DFT results

1. Si substituting for Ni at the coincidence interface of Si-terminated NiSi2(111) with N-terminated TiN(111), one antisite atom per 0.88 nm², 7:12 coincidence of surface cells, 10.9° rotation, TiN strained by -2.8% and -2.8%: PBEsol (remark: the same calculation in r2SCAN missed its lab check; an idealized interface, with no sites tried inside the TiN; the conductor would break within itself first; the fracture surfaces are metastable) negative of the Rice–Wang embrittling potency for an antisite atom on the NiSi$_{2}$ fracture surface -1.35 eV